First-principles data

half-Heusler NbIrGe / r2SCAN+rVV10 / G: 85 GPa / tensile modulus: 225 GPa
SiSeS (Pna21) / r2SCAN / G: 21 GPa / tensile modulus: 50 GPa
Mg2Ni3O8 (P6_3mc, No. 186) / r2SCAN+U / G: 68 GPa / tensile modulus: 178 GPa
Sr2PtAu (Fm-3m, No. 225) / r2SCAN+rVV10 / G: 24 GPa / tensile modulus: 63 GPa
SrRhAl4Si2 (P4/mmm, No. 123) / r2SCAN / G: 59 GPa / tensile modulus: 148 GPa
B2 MgTl (Pm-3m, No. 221) / r2SCAN / G: 5 GPa / tensile modulus: 15 GPa
MnGe2O6 (P4_2/mnm, No. 136) / r2SCAN+U / G: 144 GPa / tensile modulus: 363 GPa
Pt2SnO6 (Pm, No. 6) / r2SCAN / G: 46 GPa / tensile modulus: 117 GPa